Relaxed structures from a DFT study of the reaction O-SiH3* + glycol → O-SiH2(OCH2CH2OH)* + H2 (co-reactant's ligand exchange; following O-H* + SiH3(NiPr2) → O-SiH3* + HNiPr2; the grafted Si is bonded to one O of the surface) on α-cristobalite SiO2(101) with 4.9 single silanols per nm²

They can include metastable forms, forms that only their symmetry keeps from distorting, and reference structures, such as a clean host or a free molecule. Many lattices were held, and may come from another functional. Learned potentials proposed many of the starting structures, and made any amorphous part.

A slab (2 C, 24 H, 66 O and 33 Si atoms), relaxed in r2SCAN+rVV10 with the first 40 atoms held:
125
Lattice="12.8567 0 0 -2.0524 12.6918 0 0 0 25" pbc="T T F"
H 7.08 2.814 6
H 3.353 5.987 6
H -0.375 9.16 6
H 8.755 12.333 6
H 1.73 0.184 6.474
H 10.859 3.357 6.474
H 7.132 6.53 6.474
H 3.405 9.703 6.474
O 5.86 1.102 7.332
O 2.133 4.275 7.332
O 11.262 7.448 7.332
O 7.535 10.621 7.332
Si 6.589 2.542 7.355
Si 2.862 5.715 7.355
Si -0.866 8.888 7.355
Si 8.264 12.061 7.355
Si 2.254 0.294 7.843
O 9.266 0.518 7.774
Si 11.383 3.467 7.843
O 5.539 3.691 7.774
Si 7.656 6.64 7.843
O 1.812 6.864 7.774
Si 3.929 9.813 7.843
O 10.942 10.037 7.774
O 0 2.816 7.898
O 9.129 5.989 7.898
O 5.402 9.162 7.898
O 1.675 12.335 7.898
Si 5.232 0.017 8.345
O 2.383 1.84 8.29
Si 1.505 3.19 8.345
O 11.512 5.013 8.29
Si 10.634 6.363 8.345
O 7.785 8.186 8.29
Si 6.907 9.536 8.345
O 4.058 11.358 8.29
O 7.806 2.577 8.414
O 4.078 5.75 8.414
O 0.351 8.923 8.414
O 9.48 12.096 8.414
Si 5.382 4.897 8.849
Si 1.646 8.065 8.849
Si 10.777 11.239 8.849
Si 9.107 1.719 8.854
O 10.409 2.675 8.866
O 6.683 5.852 8.865
O 2.954 9.014 8.869
O -0.773 12.19 8.867
O 5.242 0.636 9.836
O 1.55 3.812 9.834
O 10.664 7.004 9.822
O 6.947 10.154 9.835
O 1.405 7.477 10.335
O 10.54 10.667 10.337
O 8.921 1.153 10.356
O 5.214 4.348 10.361
O 0.1 2.113 11.219
O 9.203 5.33 11.224
Si 4.61 0.386 11.301
Si 0.882 3.53 11.272
Si 9.999 6.745 11.263
O 5.47 8.528 11.268
Si 6.308 9.919 11.295
O 1.779 11.657 11.295
O -0.148 4.728 11.608
O 8.982 7.943 11.612
O 5.312 11.145 11.628
O 3.605 1.602 11.651
Si 9.416 1.36 11.886
Si 5.68 4.562 11.894
Si 1.912 7.647 11.86
Si 11.071 10.838 11.856
O 3.388 7.005 12.01
O -0.319 10.181 11.984
O 10.883 0.731 12.114
O 7.143 3.934 12.18
O 9.535 2.928 12.265
O 5.777 6.119 12.323
Si 4.895 7.476 12.349
O 2.047 9.202 12.279
O -1.639 12.396 12.268
O 5.796 0.408 12.398
Si 12.436 1.082 12.364
O 2.019 3.528 12.425
Si 8.704 4.304 12.379
O 11.165 6.73 12.382
O 7.458 9.895 12.426
Si 1.2 10.578 12.358
Si -0.383 5.856 12.747
Si 3.38 2.733 12.796
O 4.636 3.762 12.83
O 0.896 6.846 12.834
Si 8.795 9.049 12.791
O 10.042 10.077 12.835
Si 5.072 12.26 12.78
O 8.361 0.612 12.852
O -0.208 1.781 13.823
O 8.921 4.995 13.841
O 5.009 8.256 13.778
O 1.314 11.216 13.826
H 6.185 2.317 14.086
H 0.649 1.633 14.245
H 9.836 5.019 14.162
O -0.742 5.137 14.165
H 8.571 7.371 14.242
O 8.653 8.332 14.23
O 4.844 11.527 14.213
O 3.177 2.093 14.266
H -0.389 4.25 14.306
H 5.072 10.589 14.261
H 4.77 7.791 14.584
H 4.022 1.87 14.71
O 5.922 1.842 14.884
Si 1.708 11.005 15.403
H 2.629 9.852 15.546
H 7.706 2.526 15.708
H 2.348 12.24 15.896
H 4.894 12.525 15.935
C 6.661 2.369 16
H 0.471 10.74 16.172
H 6.23 3.325 16.326
O 7.25 0.15 16.8
C 6.58 1.35 17.109
H 5.518 1.17 17.346
H 7.054 1.761 18.006

A slab (2 C, 24 H, 66 O and 33 Si atoms), relaxed in r2SCAN+rVV10 with the first 40 atoms held:
125
Lattice="12.8567 0 0 -2.0524 12.6918 0 0 0 25" pbc="T T F"
H 7.08 2.814 6
H 3.353 5.987 6
H -0.375 9.16 6
H 8.755 12.333 6
H 1.73 0.184 6.474
H 10.859 3.357 6.474
H 7.132 6.53 6.474
H 3.405 9.703 6.474
O 5.86 1.102 7.332
O 2.133 4.275 7.332
O 11.262 7.448 7.332
O 7.535 10.621 7.332
Si 6.589 2.542 7.355
Si 2.862 5.715 7.355
Si -0.866 8.888 7.355
Si 8.264 12.061 7.355
Si 2.254 0.294 7.843
O 9.266 0.518 7.774
Si 11.383 3.467 7.843
O 5.539 3.691 7.774
Si 7.656 6.64 7.843
O 1.812 6.864 7.774
Si 3.929 9.813 7.843
O 10.942 10.037 7.774
O 0 2.816 7.898
O 9.129 5.989 7.898
O 5.402 9.162 7.898
O 1.675 12.335 7.898
Si 5.232 0.017 8.345
O 2.383 1.84 8.29
Si 1.505 3.19 8.345
O 11.512 5.013 8.29
Si 10.634 6.363 8.345
O 7.785 8.186 8.29
Si 6.907 9.536 8.345
O 4.058 11.358 8.29
O 7.806 2.577 8.414
O 4.078 5.75 8.414
O 0.351 8.923 8.414
O 9.48 12.096 8.414
Si 10.776 11.239 8.846
Si 9.107 1.718 8.853
O 10.408 2.677 8.865
Si 5.379 4.894 8.852
O 6.682 5.848 8.866
Si 1.649 8.066 8.853
O 2.954 9.019 8.867
O -0.772 12.189 8.867
O 5.244 0.629 9.842
O 1.543 3.838 9.819
O 10.638 7.002 9.828
O 6.961 10.167 9.823
O 8.934 1.13 10.348
O 10.54 10.669 10.336
O 5.19 4.326 10.353
O 1.438 7.502 10.353
O 0.105 2.144 11.211
Si 4.62 0.409 11.313
Si 0.877 3.568 11.258
O 9.206 5.372 11.303
Si 10.001 6.783 11.294
O 5.463 8.561 11.27
Si 6.299 9.95 11.271
O 1.789 11.678 11.336
O 3.61 1.624 11.648
O -0.155 4.762 11.599
O 8.999 7.996 11.649
O 5.315 11.195 11.561
Si 11.078 10.86 11.847
Si 9.436 1.359 11.872
Si 5.687 4.547 11.879
Si 1.945 7.669 11.882
O -0.317 10.187 11.978
O 10.906 0.736 12.116
O 7.145 3.899 12.121
O 3.425 7.056 12.054
O 9.552 2.931 12.214
O -1.608 12.421 12.239
O 5.81 6.112 12.261
O 2.056 9.227 12.318
O 5.8 0.433 12.422
Si 12.456 1.102 12.352
O 2.03 3.576 12.388
Si 8.69 4.286 12.392
O 11.193 6.783 12.387
Si 4.955 7.478 12.368
O 7.446 9.949 12.405
Si 1.192 10.589 12.37
Si -0.37 5.887 12.748
O 8.389 0.606 12.849
Si 3.374 2.765 12.781
O 4.645 3.774 12.849
O 0.92 6.862 12.839
Si 8.785 9.124 12.802
O 10.055 10.123 12.85
Si 5.088 12.268 12.75
O -0.175 1.788 13.818
O 8.824 4.858 13.904
O 5.204 8.064 13.864
O 1.253 11.223 13.851
H 5.03 8.999 14.036
O 4.909 11.441 14.133
H 0.718 1.724 14.183
O 3.095 2.111 14.235
H 9.711 5.083 14.214
O -0.713 5.163 14.165
H -0.407 4.255 14.274
O 8.634 8.486 14.279
H 7.808 8.023 14.457
H 4.157 11.705 14.704
H 3.881 2.082 14.822
H 6.002 2.844 14.998
Si 1.364 11.48 15.436
O 5.422 2.348 15.588
O 2.825 12.22 15.66
H 7.008 1.005 15.776
H 0.304 12.387 15.921
H 1.342 10.191 16.159
C 6.177 1.417 16.362
H 4.875 9.943 16.381
H 4.475 9.363 16.625
C 5.254 0.308 16.797
H 4.361 0.738 17.27
H 6.587 1.909 17.253
H 3.713 12.362 17.526

A slab (2 C, 24 H, 66 O and 33 Si atoms), relaxed in r2SCAN+rVV10 with the first 40 atoms held:
125
Lattice="12.8567 0 0 -2.0524 12.6918 0 0 0 25" pbc="T T F"
H 7.08 2.814 6
H 3.353 5.987 6
H -0.375 9.16 6
H 8.755 12.333 6
H 1.73 0.184 6.474
H 10.859 3.357 6.474
H 7.132 6.53 6.474
H 3.405 9.703 6.474
O 5.86 1.102 7.332
O 2.133 4.275 7.332
O 11.262 7.448 7.332
O 7.535 10.621 7.332
Si 6.589 2.542 7.355
Si 2.862 5.715 7.355
Si -0.866 8.888 7.355
Si 8.264 12.061 7.355
Si 2.254 0.295 7.843
O 9.267 0.518 7.774
Si 11.383 3.467 7.843
O 5.539 3.691 7.774
Si 7.656 6.64 7.843
O 1.812 6.864 7.774
Si 3.929 9.813 7.843
O 10.941 10.037 7.774
O 0 2.816 7.898
O 9.129 5.989 7.898
O 5.402 9.162 7.898
O 1.675 12.335 7.898
Si 5.232 0.017 8.345
O 2.383 1.84 8.29
Si 1.505 3.19 8.345
O 11.512 5.013 8.29
Si 10.634 6.363 8.345
O 7.785 8.186 8.29
Si 6.907 9.536 8.345
O 4.058 11.358 8.29
O 7.806 2.577 8.414
O 4.078 5.75 8.414
O 0.351 8.923 8.414
O 9.481 12.096 8.414
Si 9.101 1.719 8.848
Si 5.383 4.895 8.85
Si 10.775 11.236 8.85
O 10.411 2.668 8.868
O 6.683 5.852 8.864
Si 1.651 8.066 8.854
O 2.953 9.022 8.865
O -0.776 12.191 8.869
O 5.237 0.637 9.841
O 1.518 3.794 9.845
O 10.687 7.011 9.819
O 6.954 10.191 9.815
O 8.853 1.146 10.334
O 10.539 10.646 10.334
O 5.223 4.325 10.352
O 1.474 7.486 10.353
O 9.327 5.26 11.207
O 5.514 8.495 11.188
Si 4.636 0.387 11.32
Si 0.922 3.557 11.323
Si 10.045 6.711 11.262
Si 6.298 9.911 11.255
O 1.76 11.684 11.303
O 0.156 2.13 11.376
O 8.975 7.867 11.613
O 5.272 11.098 11.617
O 3.638 1.6 11.714
O -0.103 4.75 11.691
Si 9.413 1.296 11.843
O 10.879 0.623 11.922
Si 5.755 4.55 11.868
Si 1.983 7.686 11.879
Si 11.066 10.788 11.855
O -0.312 10.157 11.979
O 7.223 3.92 12.092
O 3.461 7.074 12.092
O 5.872 6.115 12.247
O 9.586 2.849 12.266
Si 5.002 7.472 12.341
O 2.087 9.248 12.277
O -1.669 12.341 12.295
O 5.821 0.381 12.414
Si 12.377 1.016 12.364
O 2.113 3.597 12.417
Si 8.779 4.245 12.354
O 11.206 6.759 12.386
O 7.466 9.899 12.373
Si 1.197 10.595 12.359
Si 8.761 9.008 12.745
O 8.403 0.528 12.838
Si 3.466 2.78 12.806
O 4.714 3.795 12.839
Si -0.331 5.918 12.797
O 0.955 6.897 12.848
O 10.055 9.977 12.827
Si 5.087 12.209 12.787
O 9.002 4.948 13.81
O 5.194 8.186 13.796
O 1.281 11.236 13.832
O 12.383 1.529 13.907
H 6.097 8.175 14.147
H 0.012 2.334 14.182
H 9.906 4.914 14.157
O 8.398 8.299 14.166
H 4.875 10.529 14.239
O 4.899 11.494 14.225
O 3.301 2.242 14.327
O -0.69 5.294 14.25
H 8.728 7.402 14.301
H 2.787 1.424 14.526
H -0.046 4.713 14.696
H 0.75 0.564 15.032
H 1.885 3.187 15.07
O 0.95 3.324 15.336
H 2.656 9.814 15.44
Si 1.633 10.887 15.399
O 1.616 0.541 15.482
H 0.416 10.41 16.094
H 2.155 12.103 16.055
H 12.483 2.282 16.474
C 0.681 2.568 16.53
C 1.565 1.342 16.662
H 2.599 1.636 16.867
H 0.82 3.201 17.415
H 1.206 0.752 17.515

A slab (2 C, 24 H, 66 O and 33 Si atoms), relaxed in r2SCAN+rVV10 with the first 40 atoms held:
125
Lattice="12.8567 0 0 -2.0524 12.6918 0 0 0 25" pbc="T T F"
H 7.08 2.814 6
H 3.353 5.987 6
H -0.375 9.16 6
H 8.755 12.333 6
H 1.73 0.184 6.474
H 10.859 3.357 6.474
H 7.132 6.53 6.474
H 3.405 9.703 6.474
O 5.86 1.102 7.332
O 2.133 4.275 7.332
O 11.262 7.448 7.332
O 7.535 10.621 7.332
Si 6.589 2.542 7.355
Si 2.862 5.715 7.355
Si -0.866 8.888 7.355
Si 8.264 12.061 7.355
Si 2.254 0.295 7.843
O 9.267 0.518 7.774
Si 11.383 3.467 7.843
O 5.539 3.691 7.774
Si 7.656 6.64 7.843
O 1.812 6.864 7.774
Si 3.929 9.813 7.843
O 10.941 10.037 7.774
O 0 2.816 7.898
O 9.129 5.989 7.898
O 5.402 9.162 7.898
O 1.675 12.335 7.898
Si 5.232 0.017 8.345
O 2.383 1.84 8.29
Si 1.505 3.19 8.345
O 11.512 5.013 8.29
Si 10.634 6.363 8.345
O 7.785 8.186 8.29
Si 6.907 9.536 8.345
O 4.058 11.358 8.29
O 7.806 2.577 8.414
O 4.078 5.75 8.414
O 0.351 8.923 8.414
O 9.481 12.096 8.414
Si 10.776 11.238 8.849
Si 9.109 1.72 8.853
O 10.409 2.678 8.865
Si 5.379 4.893 8.855
O 6.681 5.848 8.865
Si 1.65 8.065 8.854
O 2.954 9.021 8.866
O -0.772 12.187 8.869
O 5.235 0.637 9.836
O 1.53 3.838 9.819
O 10.67 7.012 9.818
O 6.925 10.18 9.824
O 10.528 10.663 10.337
O 8.944 1.149 10.356
O 5.199 4.326 10.361
O 1.455 7.494 10.354
O 0.158 2.118 11.247
O 9.229 5.316 11.206
O 5.483 8.5 11.229
Si 4.609 0.415 11.306
Si 0.886 3.566 11.268
Si 10 6.741 11.254
Si 6.273 9.913 11.271
O 1.783 11.684 11.338
O 3.598 1.624 11.649
O -0.167 4.743 11.611
O 8.964 7.93 11.594
O 5.252 11.113 11.637
Si 9.448 1.359 11.884
Si 5.695 4.535 11.89
Si 1.934 7.681 11.891
Si 11.054 10.82 11.857
O -0.331 10.171 11.983
O 10.921 0.753 12.128
O 7.167 3.925 12.133
O 3.413 7.077 12.111
O 9.547 2.921 12.277
O 5.796 6.098 12.283
O 2.041 9.239 12.307
O -1.641 12.372 12.282
O 5.816 0.457 12.386
Si 12.478 1.087 12.388
O 2.059 3.632 12.376
Si 8.716 4.302 12.37
O 11.16 6.759 12.381
Si 4.951 7.471 12.373
O 7.44 9.928 12.389
Si 1.176 10.602 12.378
Si -0.386 5.883 12.745
O 8.403 0.566 12.83
Si 3.358 2.76 12.788
O 0.894 6.868 12.83
Si 8.747 9.046 12.751
O 10.029 10.032 12.832
Si 5.076 12.272 12.75
O 4.665 3.732 12.855
O -0.137 1.764 13.848
O 8.952 5.019 13.815
O 5.139 8.186 13.826
O 1.264 11.245 13.855
H 0.77 1.725 14.191
O 3.002 2.125 14.222
H 9.857 4.969 14.159
O -0.754 5.182 14.169
H 6.025 8.129 14.212
O 8.401 8.317 14.164
O 4.813 11.628 14.226
H 8.713 7.411 14.286
H 4.797 10.665 14.292
H -0.333 4.339 14.374
H 3.685 1.581 14.698
H 5.506 3.366 14.666
H 5.353 0.029 14.903
H 7.212 1.903 14.97
H -0.604 10.142 15.187
Si 0.48 11.148 15.304
O 4.857 0.674 15.434
O 5.963 3.486 15.507
H -0.105 12.463 15.634
C 6.659 2.299 15.836
H 1.442 10.73 16.345
C 5.758 1.224 16.41
H 7.398 2.571 16.598
H 6.363 0.415 16.837
H 5.13 1.654 17.195

A slab (2 C, 24 H, 66 O and 33 Si atoms), relaxed in r2SCAN+rVV10 with the first 40 atoms held:
125
Lattice="12.8567 0 0 -2.0524 12.6918 0 0 0 25" pbc="T T F"
H 7.08 2.814 6
H 3.353 5.987 6
H -0.375 9.16 6
H 8.755 12.333 6
H 1.73 0.184 6.474
H 10.859 3.357 6.474
H 7.132 6.53 6.474
H 3.405 9.703 6.474
O 5.86 1.102 7.332
O 2.133 4.275 7.332
O 11.262 7.448 7.332
O 7.535 10.621 7.332
Si 6.589 2.542 7.355
Si 2.862 5.715 7.355
Si -0.866 8.888 7.355
Si 8.264 12.061 7.355
Si 2.254 0.294 7.843
O 9.266 0.518 7.774
Si 11.383 3.467 7.843
O 5.539 3.691 7.774
Si 7.656 6.64 7.843
O 1.812 6.864 7.774
Si 3.929 9.813 7.843
O 10.942 10.037 7.774
O 0 2.816 7.898
O 9.129 5.989 7.898
O 5.402 9.162 7.898
O 1.675 12.335 7.898
Si 5.232 0.017 8.345
O 2.383 1.84 8.29
Si 1.505 3.19 8.345
O 11.512 5.013 8.29
Si 10.634 6.363 8.345
O 7.785 8.186 8.29
Si 6.907 9.536 8.345
O 4.058 11.358 8.29
O 7.806 2.577 8.414
O 4.078 5.75 8.414
O 0.351 8.923 8.414
O 9.48 12.096 8.414
Si 5.375 4.894 8.845
Si 9.107 1.72 8.854
O 10.409 2.675 8.867
O 6.682 5.845 8.867
Si 1.653 8.066 8.852
O 2.955 9.024 8.866
Si 10.776 11.238 8.85
O -0.771 12.187 8.869
O 5.248 0.64 9.834
O 1.529 3.824 9.829
O 10.68 6.97 9.839
O 6.943 10.186 9.822
O 5.143 4.318 10.332
O 10.538 10.664 10.341
O 8.924 1.153 10.358
O 1.481 7.493 10.351
O 5.556 8.454 11.208
Si 4.63 0.403 11.303
O 0.155 2.109 11.256
Si 0.899 3.55 11.287
O 9.262 5.301 11.305
Si 10.058 6.71 11.302
Si 6.311 9.884 11.27
O 1.797 11.676 11.316
O 9.03 7.914 11.625
O 3.625 1.604 11.672
O -0.14 4.734 11.65
O 5.261 11.052 11.653
Si 5.691 4.496 11.841
Si 9.44 1.333 11.884
Si 1.984 7.686 11.879
Si 11.079 10.821 11.857
O 7.15 3.82 11.973
O -0.305 10.168 11.973
O 10.915 0.717 12.082
O 3.465 7.076 12.091
O 9.52 2.881 12.335
O 5.849 6.051 12.254
Si 5.013 7.43 12.349
O 2.092 9.248 12.286
O -1.626 12.372 12.288
O 5.837 0.416 12.384
Si 12.46 1.072 12.379
O 2.068 3.577 12.399
Si 8.659 4.252 12.379
O 11.22 6.726 12.422
O 7.478 9.908 12.387
Si 1.204 10.594 12.361
O 8.416 0.513 12.834
Si 3.39 2.746 12.806
O 4.667 3.746 12.837
Si -0.301 5.877 12.798
O 0.952 6.897 12.83
Si 8.792 9.039 12.762
O 10.064 10.036 12.844
Si 5.087 12.223 12.751
O 8.74 4.962 13.834
O 5.216 8.132 13.81
O 1.291 11.235 13.842
O -0.24 1.74 13.854
H 6.128 8.148 14.136
H 0.655 1.799 14.215
O 8.438 8.322 14.181
O 4.827 11.589 14.236
O 3.091 2.115 14.259
H 6.917 2.243 14.282
H 12.067 4.341 14.338
O -0.413 5.224 14.271
H 8.812 7.443 14.322
H 4.78 10.627 14.298
H 8.408 4.438 14.596
H 3.787 1.582 14.707
H 5.703 3.275 15.049
H 3.446 12.689 15.013
H -0.666 10.215 15.13
C 6.558 2.619 15.244
Si 0.485 11.139 15.277
O 5.087 0.718 15.522
H 0.001 12.483 15.654
O 7.653 3.362 15.807
C 6.143 1.461 16.137
H 7 0.81 16.335
H 1.413 10.628 16.308
H 7.341 3.808 16.602
H 5.763 1.835 17.094

A slab (18 H, 64 O and 33 Si atoms), relaxed in r2SCAN+rVV10 with the first 40 atoms held:
115
Lattice="12.8567 0 0 -2.0524 12.6918 0 0 0 25" pbc="T T F"
H 7.08 2.814 6
H 3.353 5.987 6
H -0.375 9.16 6
H 8.755 12.333 6
H 1.73 0.184 6.474
H 10.859 3.357 6.474
H 7.132 6.53 6.474
H 3.405 9.703 6.474
O 5.86 1.102 7.332
O 2.133 4.275 7.332
O 11.262 7.448 7.332
O 7.535 10.621 7.332
Si 6.589 2.542 7.355
Si 2.862 5.715 7.355
Si -0.866 8.888 7.355
Si 8.264 12.061 7.355
Si 2.254 0.294 7.843
O 9.266 0.518 7.774
Si 11.383 3.467 7.843
O 5.539 3.691 7.774
Si 7.656 6.64 7.843
O 1.812 6.864 7.774
Si 3.929 9.813 7.843
O 10.942 10.037 7.774
O 0 2.816 7.898
O 9.129 5.989 7.898
O 5.402 9.162 7.898
O 1.675 12.335 7.898
Si 5.232 0.017 8.345
O 2.383 1.84 8.29
Si 1.505 3.19 8.345
O 11.512 5.013 8.29
Si 10.634 6.363 8.345
O 7.785 8.186 8.29
Si 6.907 9.536 8.345
O 4.058 11.358 8.29
O 7.806 2.577 8.414
O 4.078 5.75 8.414
O 0.351 8.923 8.414
O 9.48 12.096 8.414
Si 9.107 1.72 8.854
O 10.409 2.676 8.866
Si 5.38 4.894 8.852
O 6.682 5.849 8.866
Si 1.651 8.066 8.855
O 2.954 9.021 8.867
Si 10.775 11.238 8.85
O -0.773 12.188 8.868
O 5.241 0.628 9.843
O 1.533 3.824 9.827
O 10.671 7.011 9.819
O 6.936 10.18 9.821
O 10.528 10.664 10.339
O 8.925 1.152 10.355
O 5.195 4.329 10.355
O 1.456 7.496 10.356
O 0.112 2.116 11.232
O 9.222 5.318 11.203
O 5.46 8.517 11.216
Si 4.602 0.392 11.307
Si 0.867 3.55 11.266
Si 9.994 6.742 11.252
Si 6.26 9.928 11.259
O 1.743 11.676 11.299
O -0.172 4.741 11.604
O 8.96 7.933 11.588
O 5.252 11.139 11.597
O 3.6 1.613 11.655
Si 9.405 1.357 11.89
Si 5.679 4.549 11.887
Si 1.926 7.682 11.896
Si 11.037 10.828 11.865
O -0.349 10.181 12.005
O 10.877 0.742 12.13
O 7.15 3.936 12.134
O 3.406 7.087 12.132
O 9.526 2.922 12.277
O 5.792 6.115 12.27
O 2.023 9.24 12.315
O -1.674 12.383 12.284
O 5.765 0.399 12.431
Si 12.43 1.089 12.376
O 2.022 3.585 12.397
Si 8.7 4.304 12.364
O 11.152 6.755 12.383
Si 4.948 7.488 12.367
O 7.419 9.924 12.388
Si 1.163 10.606 12.369
Si -0.394 5.876 12.741
Si 8.73 9.047 12.744
O 8.351 0.582 12.833
Si 3.365 2.765 12.772
O 4.63 3.768 12.838
O 0.885 6.863 12.829
O 10.008 10.037 12.834
Si 5.054 12.242 12.773
O -0.196 1.787 13.833
O 8.93 5.026 13.811
O 5.16 8.203 13.819
O 1.252 11.27 13.829
H 0.704 1.731 14.186
O 3.019 2.124 14.228
H 9.836 4.977 14.153
O -0.753 5.162 14.162
H 6.062 8.169 14.173
O 8.382 8.306 14.152
H 4.928 10.553 14.233
O 4.855 11.515 14.206
H -0.393 4.279 14.312
H 8.693 7.398 14.258
H 3.673 1.559 14.656
Si 1.704 11.355 15.395
H 2.354 12.673 15.618
H 2.641 10.267 15.745
H 0.492 11.28 16.241

A slab (2 C, 22 H, 66 O and 33 Si atoms), relaxed in r2SCAN+rVV10 with the first 40 atoms held:
123
Lattice="12.8567 0 0 -2.0524 12.6918 0 0 0 25" pbc="T T F"
H 7.08 2.814 6
H 3.353 5.987 6
H -0.375 9.16 6
H 8.755 12.333 6
H 1.73 0.184 6.474
H 10.859 3.357 6.474
H 7.132 6.53 6.474
H 3.405 9.703 6.474
O 5.86 1.102 7.332
O 2.133 4.275 7.332
O 11.262 7.448 7.332
O 7.535 10.621 7.332
Si 6.589 2.542 7.355
Si 2.862 5.715 7.355
Si -0.866 8.888 7.355
Si 8.264 12.061 7.355
Si 2.254 0.295 7.843
O 9.267 0.518 7.774
Si 11.383 3.467 7.843
O 5.539 3.691 7.774
Si 7.656 6.64 7.843
O 1.812 6.864 7.774
Si 3.929 9.813 7.843
O 10.941 10.037 7.774
O 0 2.816 7.898
O 9.129 5.989 7.898
O 5.402 9.162 7.898
O 1.675 12.335 7.898
Si 5.232 0.017 8.345
O 2.383 1.84 8.29
Si 1.505 3.19 8.345
O 11.512 5.013 8.29
Si 10.634 6.363 8.345
O 7.785 8.186 8.29
Si 6.907 9.536 8.345
O 4.058 11.358 8.29
O 7.806 2.577 8.414
O 4.078 5.75 8.414
O 0.351 8.923 8.414
O 9.481 12.096 8.414
Si 10.775 11.238 8.848
Si 9.108 1.72 8.854
O 10.409 2.677 8.865
Si 5.379 4.894 8.854
O 6.682 5.849 8.864
Si 1.65 8.065 8.853
O 2.953 9.021 8.867
O -0.772 12.186 8.869
O 5.23 0.629 9.84
O 1.538 3.83 9.823
O 10.674 7.011 9.819
O 6.931 10.183 9.822
O 10.522 10.659 10.334
O 8.938 1.153 10.359
O 5.197 4.333 10.359
O 1.454 7.489 10.351
O 0.138 2.116 11.232
O 9.228 5.316 11.203
O 5.472 8.51 11.217
Si 4.602 0.419 11.311
Si 0.882 3.557 11.267
Si 10.002 6.739 11.253
Si 6.269 9.92 11.265
O 1.759 11.696 11.35
O -0.168 4.742 11.598
O 8.969 7.931 11.59
O 5.254 11.123 11.625
O 3.606 1.641 11.651
Si 9.432 1.362 11.891
Si 5.68 4.548 11.892
Si 1.929 7.678 11.889
Si 11.042 10.822 11.854
O -0.346 10.17 11.989
O 10.906 0.756 12.135
O 7.154 3.935 12.129
O 3.41 7.082 12.115
O 9.532 2.925 12.284
O 5.802 6.115 12.275
O 2.031 9.24 12.296
O -1.655 12.376 12.273
O 5.802 0.443 12.398
Si 12.463 1.09 12.378
O 2.032 3.606 12.398
Si 8.701 4.306 12.364
O 11.158 6.752 12.385
Si 4.949 7.482 12.364
O 7.432 9.921 12.388
Si 1.164 10.599 12.378
Si -0.386 5.873 12.74
Si 8.742 9.044 12.747
O 8.39 0.567 12.837
Si 3.364 2.772 12.798
O 4.632 3.779 12.848
O 0.89 6.864 12.827
O 10.019 10.037 12.836
Si 5.067 12.267 12.755
O -0.143 1.775 13.836
O 8.93 5.034 13.809
O 5.139 8.204 13.816
O 1.244 11.215 13.87
H 0.767 1.728 14.17
O 3.028 2.109 14.231
H 9.835 4.984 14.154
O -0.744 5.155 14.159
H 8.685 7.385 14.247
H 6.04 8.191 14.171
O 8.402 8.305 14.158
H 4.773 10.622 14.249
O 4.809 11.587 14.216
H -0.372 4.278 14.312
H 3.75 1.595 14.675
H 5.408 0.019 14.907
Si 0.467 11.046 15.306
O 5.027 0.777 15.381
H -0.02 9.656 15.409
H -0.624 12.047 15.363
O 1.481 11.297 16.556
C 5.041 0.477 16.775
H 2.907 0.539 16.99
H 3.826 12.499 16.996
C 1.684 12.544 17.211
H 5.192 1.417 17.316
H 1.703 12.363 18.291
